Q: What does DFT-r2SCAN give for a random alloy of Al2.5Fe1.5C3 in R-3m?
A: The mean nearest neighbour distances (Al–C) is 2.05 Å and the mean nearest neighbour distances (Fe–C) is 2.05 Å.

Task: estimate the DFT-r2SCAN result for a chemically disordered alloy of (LaxLu1−x)2O3 (x = 0.625) in Ia-3, #206.
Answer: mean nearest neighbour distances (La–O) 2.43 Å and mean nearest neighbour distances (Lu–O) 2.27 Å

Q: What does DFT-r2SCAN give for a random alloy of CaLu1.25Al0.75O4 in Pnma?
A: The mean nearest neighbour distances (Lu–O) is 2.21 Å and the mean nearest neighbour distances (Al–O) is 2.02 Å.

Q: What does DFT-r2SCAN give for a chemically disordered alloy of (CuxAu1−x)2O (x = 0.75) in Pn-3m, #224?
A: The mean nearest neighbour distances (Cu–O) is 1.84 Å and the mean nearest neighbour distances (Au–O) is 2.05 Å.